Simulation summary

compound, symmetry, case, theory, remark, result, observed
orthorhombic lithium copper vanadate, -, -, DFT (PBEsol), -, longest O bond length in the first coordination shell 2.174 Å, -
ordered HgS0.5Te0.5, R3m, -, DFT (PBE), -, bulk modulus B_0 39 GPa, -
MgCd3Zn2S6, P3m1, -, HSE06@PBE, -, calculated minimum direct band gap 2.439 eV, -
AlGaN2, P4/mmm, "+1% uniaxial strain along [110], other dimensions held", HSE06@PBE, -, calculated minimum direct band gap 3.260 eV, -
Sr2ZrSnO6, P4/mmm, at the lattice parameters of Sr2RuSnO6, DFT (PBEsol), -, average nearest-neighbor distance 2.145 Å; mean bond length between the Zr site and its 6 nearest neighbours 2.000 Å, -
ordered Mg0.5Zn0.5O, P3m1, -, PBEsol+D3(BJ), -, calculated energy gap 1.8 eV, "Mg0.5Zn0.5O (alloy): band gap = 4.5 eV (film, metastable solid solution)"
NaH4N3C3O4, P-1, +1% [001] uniaxial strain, PET-MAD-S 1.6+D3(BJ) (machine-learned potential), -, strain energy 0.252 meV atom⁻¹; axial stress under uniaxial loading (tensile positive) 0.818 GPa, -
YIn2GaO6, R3, -, DFT (PBE), -, enthalpy of formation -2.1 eV/atom, -
lithium nickel orthosilicate, Fmm2, -, PET-OMat-S (machine-learned potential), doubtful, shear modulus (VRH average) 48.08 GPa; aggregate Young's modulus Y (VRH) 124.0 GPa; frequency of the highest optical mode at Γ in the computed cell 893.3 1/cm; ν_H 0.289; longitudinal acoustic velocity (polycrystalline average) 7.014 km s⁻¹; transverse sound velocity v_t of the polycrystalline aggregate 3.818 km s⁻¹, -
L12 MnPt3, Pm-3m, spins ferromagnetic, optB88-vdW, -, enthalpy of formation -0.3 eV/atom, -
CsCl-type TiRu, -, -, DFT (PBEsol), without LO-TO splitting, top zone-centre optical mode 231 1/cm, -
WSeTe, -, sheet, r2SCAN meta-GGA, -, electron affinity χ 3.6 eV, -